When O vacancy with added H near the amorphous Al$_2$O$_3$/amorphous InGaZnO$_4$ interface (d$_{int}$ = 0.4 Å (in a-Al$_2$O$_3$, from interface #2)) is calculated with HSE06 (remark: one site in one model; shallow levels aren't counted; the passivant doesn't stay bonded at the defect; includes a wider rearrangement of the stack), the stable charge across the gap of amorphous InGaZnO4 is 3 e. We ran HSE06 on V_O near the a-SiO$_2$/a-InGaZnO$_4$ interface (site in the amorphous InGaZnO$_4$ film, 6.4 Å off interface 1, bonds to 1 gallium, 1 indium and 1 zinc) (remark: one site in one model; shallow levels aren't counted; a nearby site is lower; a lower state of another sort isn't counted; a lower structure may be missing) and found that its stable charge across the gap of amorphous InGaZnO4 is 2 e.